## monoclinic CrCo5 (Cm)
GGA-PBEsol results
remark: doubtful
shortest distance between two atoms: 2.410 Å

## Cs2SnZn2Te4 (C2/m)
HSE results
shortest distance between two atoms: 2.603 Å

## trigonal RbNaHgF6 (P312)
r²SCAN results
remark: doubtful: the cells may differ in a second way, such as a distortion that only some of them made, so their differences needn't come from the stated change
shortest distance between two atoms: 2.080 Å

## ScAu5 (C2/m)
GGA-PBEsol results
shortest distance between two atoms: 2.863 Å

## monoclinic GdRuO4 (P2_1/c)
GGA-PBEsol results
remark: not the ground state
shortest distance between two atoms: 1.893 Å

## monoclinic TlHfS2F (P2_1/m)
HSE results
shortest distance between two atoms: 1.955 Å

## Y6BiSe5 (C2/m)
r²SCAN results
shortest distance between two atoms: 2.817 Å

## K2TeSe3 (P21/c)
HSE results
shortest distance between two atoms: 2.484 Å

## monoclinic SrTaF7 (P2_1/m)
HSE results
shortest distance between two atoms: 1.914 Å

## monoclinic BaZnP (C2/m)
r²SCAN results
shortest distance between two atoms: 2.398 Å

## bcc vanadium(0001) slab, slab thickness = 10.6 Å
r²SCAN results
remark: doubtful
shortest distance between two atoms: 2.268 Å

## monoclinic Rb2NbBr2I4 (C2/m)
r²SCAN results
shortest distance between two atoms: 2.546 Å

## monoclinic Li3Ba2NbN4 (C2/c)
HSE results
shortest distance between two atoms: 1.942 Å

## monoclinic Ba2GeO2Te2 (P2_1/m)
GGA-PBEsol results
shortest distance between two atoms: 1.804 Å

## monoclinic IrNiO4 (P2/c)
r²SCAN results
remark: doubtful
shortest distance between two atoms: 1.880 Å

## orthorhombic Ni2CuAl4(0 1 0) slab (Amm2), slab thickness = 5.5 Å
r²SCAN results
shortest distance between two atoms: 2.350 Å